Simulation summary

1. m-hafnium oxide, substitutional Br impurity at the O site, charge +1, on the O site with 3 Hf at 2.04 to 2.14 Å, atom: O with 4 Hf at 2.02 to 2.27 Å, 4.4 Å from the defect: r2SCAN ΔSCF (remark: such values missed their lab check) oxygen 1s core-electron binding energy minus its value at the same site in the defect-free lattice 0.66 eV, O 1s core-level shift with respect to the site-averaged pristine bulk value 0.90 eV, O 1s initial-state CLS vs. the equivalent site in defect-free bulk 0.60 eV, screening contribution to the O 1s binding-energy shift with respect to the corresponding site in the pristine crystal 0.06 eV
2. (101)-oriented α-cristobalite SiO2 with a single-silanol surface concentration of 4.9 × 10¹⁴ cm⁻², O atom (in a molecule with no bond to the surface; bonded to C and Si; accepting an H bond from O; one of 4 alike) of intact adsorbed Si(OEt)4, coverage 0.61 per nm²: PBEsol ΔSCF on r2SCAN+rVV10 geometries (remark: not checked against measurements) O 1s core-level shift (CLS) referenced to O bonded to C and Si in gas-phase tetraethoxysilane 0.72 eV
3. amorphous InGaZnO4 generated with a cooling rate of 270 K/ps, O atom (neighbours Ga at 1.98 Å (which has 6 O), Ga at 1.99 Å (4 O), In at 2.26 Å (5 O), In at 2.47 Å (5 O); 2.49 Å from the defect) at an O vacancy holding one H (charge -1; as H on metal; the missing O was bonded to 1 In, 1 Ga and 2 Zn; nearest metals Ga at 1.9 Å, In at 2.2 Å, Zn at 2.2 Å, Zn at 2.7 Å and Zn at 3.6 Å): HSE06 ΔSCF on r2SCAN geometries (remark: not checked against measurements; a learned potential made the glass; it may ionize in a larger cell; metals trap two of the electrons, and in HSE06 such forms are almost never as stable as charge +1; without the cell's charged background, about 0.2 eV higher per unit of positive charge) O 1s core-level shift (CLS) from the mean O binding energy in the pristine film -0.41 eV
4. m-phase HfO2(010) film between TiN(001) contacts with 3.7 added oxygen atoms per square nanometer, O atom (bonded to 4 Hf at 2.05 to 2.22 Å; 2.6 Å from the defect's centre; 4.5 Å into the monoclinic HfO2(010) from the electrode's outer plane) at interstitial O (2.0 Å into the monoclinic HfO2(010) from the electrode's outer plane) in a stack: PBEsol ΔSCF on r2SCAN geometries (remark: atoms' shifts narrowly missed their lab check; one small model of the interface; includes a wider rearrangement of the stack) defect-induced shift in the O 1s binding energy of the same atom 0.31 eV, initial-state O 1s binding energy shift relative to the same atom in the defect-free structure 0.22 eV, final-state term of ΔEB(O 1s) relative to the same atom in the defect-free model 0.09 eV
5. amorphous oxide with a metal composition of In:Ga:Zn = 2:1:1, O atom (of a hydroxyl; neighbours In at 2.14 Å (which has 5 O), In at 2.35 Å (6 O), In at 2.41 Å (6 O); H at 0.976 Å; 0.98 Å from the defect) at interstitial H (charge -1; as a hydroxyl; nearest metals In at 2.4 Å, In at 2.6 Å, Zn at 2.6 Å, In at 2.6 Å and In at 3.3 Å): HSE06 ΔSCF on r2SCAN geometries (remark: a learned potential made the glass; it may ionize in a larger cell; metals trap two of the electrons, and in HSE06 such forms are almost never as stable as charge +1; without the cell's charged background, about 0.2 eV higher per unit of positive charge) O 1s core-level shift (CLS) from the mean O binding energy in the pristine film 0.79 eV
6. SiO2 on Si0.75Ge0.25(001) strained to Si, O atom (bonded to 2 Si at 1.57 to 1.74 Å with an angle of 152°; 3.2 Å from the defect's centre; 2.2 Å into the amorphous SiO2 from the interface) at interstitial H (charge -1; 4.3 Å into the amorphous SiO2 from the interface) in a stack: r2SCAN ΔSCF on HSE06 geometries (remark: atoms' shifts narrowly missed their lab check; one small model of the interface; the alloy is an ordered stand-in) O 1s chemical shift from the average binding energy in the bulk-like region of the amorphous SiO2 in the absence of the defect -2.29 eV
7. amorphous oxide with a metal composition of In:Ga:Zn = 4:1:1, O atom (neighbours In at 2.10 Å (which has 5 O), In at 2.17 Å (6 O), In at 2.18 Å (4 O), In at 2.42 Å (6 O); 2.59 Å from the defect) at interstitial H (charge -1; as H on metal; nearest metals In at 1.9 Å, In at 2.0 Å, Ga at 2.8 Å, In at 3.0 Å and In at 3.1 Å): HSE06 ΔSCF on r2SCAN geometries (remark: not checked against measurements; a learned potential made the glass; usually not the lowest form at this charge; without the cell's charged background, about 0.2 eV higher per unit of positive charge) O 1s core-level shift (CLS) from the mean O binding energy in the pristine film -0.59 eV
8. beta-Si3N4 [P63/m], Ge on Si's site next to interstitial O, charge 0, atom: O with 1 N at 1.51 Å and 1 Si at 1.82 Å, part of the defect: PBEsol ΔSCF on r2SCAN geometries (remark: such values missed their lab check) O 1s BE shift referenced to the oxygen-on-nitrogen defect with charge +1 -2.49 eV